First-principles data

Compound, Symmetry, Case, Method, Remark, Result, expt.
ordered W₀.₂₅Mo₀.₇₅Te₂, Imm2, "+3% (010) biaxial strain, out-of-plane dimension fixed", r²SCAN+rVV10, without LO-TO splitting, highest zone-center phonon frequency 285 cm⁻¹, -
scheelite YNbO₄, -, -1.5% [001] uniaxial strain, DD-RSH-CAM+SOC, -, calculated smallest direct gap 6.919 eV, unstrained YNbO4 (C2/c): optical gap = 4.3 eV (luminescence excitation spectrum)
L12 FePd3, Pm-3m, -, WC, -, density of states within about 0.2 eV of the Fermi level 0.868 states/eV per atom; spin polarisation near the Fermi level -50.16 %; largest spin moment on one atom 3.322 μB, "ordered moment = 2.72 μB (Cu3Au type, for Fe, ordered state)"
Zn₂Ga, P3̄m1, -, MACE-MPA-0 (machine-learned potential), -, formation energy 0.03 eV per atom, -
LaPtO4, P-1, on the lattice of LaNiO4, PBEsol, -, mean distance to the nearest neighbour 1.838 Å; mean distance from the Pt site to its 4 nearest neighbours 1.918 Å, -
DyIrSi₃, I4mm, +2% [100] uniaxial strain, MVS, "doubtful: the cells may be in different spin or electronic states, so their differences needn't come from the stated change", density of states within about 0.2 eV of the Fermi level 0.725 states/eV per atom; spin polarisation near the Fermi level -68.72 %; largest spin moment on one atom 4.841 μB, "unstrained DyIrSi3 (I4mm): ordered moment = 8.7 μB (for Dy, average moment, incommensurate modulated structure, 161Dy Mossbauer)"
Y₂PtAl, Amm2, -, HSE06, -, volume 23.7 Å³ per atom, -
Cs2AgRhCl6, P-3m1, +2% biaxial strain in the (10-10) plane, r2SCAN, -, lowest optical phonon at the zone centre (negative if imaginary) 40.20 cm⁻¹; mean electronic relative permittivity 3.042; long-wavelength refractive index (mean over directions) 1.744, -
MnRu₂Al, R3̄m, -, r2SCAN, -, calculated band gap 0.00 eV, -
KHI₂, P6₃/mmc, -, r2SCAN, -, mean electron effective mass 0.57 electron masses, -
MgPb₃O₄, P4̄3m, -, PBEsol, doubtful: the cell is unstable against strain in DFT, elastic constant C11 89.57 GPa; elastic constant C12 72.78 GPa; elastic constant C44 -49.48 GPa, -
Cs₂AuI, Fm3̄m, -, rSCAN, -, volume 44.7 Å³ per atom, -
NaBiTi₂O₆, P4mm, -, r²SCAN+D3(BJ)-ATM, -, volume 12.4 Å³ per atom, -
CsRb2BiF6, R3, -, r2SCAN, -, static dielectric constant 6.5, -
Ir₃Ge, I4/mcm, -, PET-MAD-S 1.6 (machine-learned potential), -, formation energy -0.07 eV per atom, -
NbNi2Zn, P4/mmm, -, vdW-DF-cx, -, calculated band gap 0.00 eV, -
Co2NiAl3, C2/m, "-4.5% biaxial strain in the (001) plane, other dimensions held", BEEF-vdW, -, "density of states within about 0.2 eV of the Fermi level 0.399 states/eV per atom; energy relative to the unstrained cell 64.55 meV/atom; mean in-plane stress, positive in tension -20.81 GPa", -
tetragonal perovskite SrHfO₃, -, +3% (001) biaxial strain, HSE06, -, calculated band gap 5.57 eV, "unstrained SrHfO3 (cubic perovskite, Pm-3m): band gap = 6.1 eV"
delafossite CuAlO₂, R3̄m, "uniaxial strain ∥ [112̄0]: +1.6%, transverse dimensions constant", PBEsol, -, calculated smallest direct gap 2.545 eV, -
Ce₃GaN, Pm3̄m, -, r2SCAN, doubtful, formation energy -0.95 eV per atom, -
ordered PtSi₀.₅Ge₁.₅, Pm, -, PBEsol, -, formation energy -0.41 eV per atom, -
Li₄BaP₂, R3̄m, -, r2SCAN, -, hole mass (harmonic mean over directions) 0.529 m_e, -
Sc₃Co₂Ga, P4/mmm, -3.6% [001] uniaxial strain, LDA, -, density of states within about 0.2 eV of the Fermi level 0.628 states/eV per atom; spin polarisation near the Fermi level 5.82 %; largest spin moment on one atom 0.353 μB, -
CaLaNi₂As₂, P3̄m1, -, MS2, doubtful: it includes the strain energy of another functional's geometry, formation energy -0.93 eV per atom, -
Li₃TaSe₂Te₂, Cmm2, +1.5% [010] uniaxial strain, DD-r²SCANH, -, calculated smallest direct gap 4.098 eV, -
thortveitite (Sc₂Si₂O₇), -, +1.5% (100) biaxial strain, mBEEF, -, "energy relative to the unstrained cell 4.137 meV/atom; mean in-plane stress, positive in tension 3.855 GPa", -
Li₂PbSe₃, Imm2, -, SevenNet-0 (machine-learned potential), doubtful: it relaxed to a cell whose proportions differ from the given one's by over 8%, lowest optical phonon at the zone centre (negative if imaginary) 50.87 cm⁻¹, -
InGaTeS₂, Cmc2₁, -, r²SCAN+D3(BJ), -, mean distance from S to its 2 nearest neighbours 2.433 Å, -
SrInAlGe₂, P3m1, -, PBEsol, -, formation energy -0.34 eV per atom, -
Cd₄SnSe₅, I4/mmm, -2% [110] uniaxial strain, PBEsol, without LO-TO splitting, highest zone-center phonon frequency 161 cm⁻¹, -
AgCuSb, F-43m, -, PBEsol, -, lowest optical phonon at the zone centre (negative if imaginary) 114.8 cm⁻¹, -
Ga7NP6, I-4m2, -, PET-OMAD-S (machine-learned potential), -, bulk modulus 87 GPa, -